DFT results

r2SCAN meta-GGA gives NaCaBiF6 [P3] an energy of formation of -3.26 eV/atom. HSE06+D3 predicts that HgZnSeS [R3m] has a net moment of 0.00 μB/atom. HSE06 hybrid DFT predicts that CdClF [P4/nmm] has a theoretical least direct gap of 4.12 eV. HSE06 hybrid DFT gives K3LiP2O7 [C2221] a theoretical band gap of 7.01 eV.